Q: What does hybrid DFT (HSE06) give for NpTi₂O₆ (space group C2/m) (remark: without scattering by spins)?
A: The aa component of the lattice thermal conductivity tensor at 300 K (phonon Boltzmann equation, DFT-HSE06) is 5.04 W m⁻¹ K⁻¹, the lattice thermal conductivity along the b axis at 300 K from the Boltzmann transport equation with HSE06 is 8.43 W m⁻¹ K⁻¹, the HSE06 κph(300 K) along the crystallographic c axis from the Peierls–Boltzmann equation is 5.21 W m⁻¹ K⁻¹, the average lattice thermal conductivity without isotope scattering at 300 K from the Boltzmann transport equation using HSE06 is 6.35 W m⁻¹ K⁻¹ and the κph at 300 K along the most thermally conductive direction, from the BTE at the HSE06 level is 8.43 W m⁻¹ K⁻¹.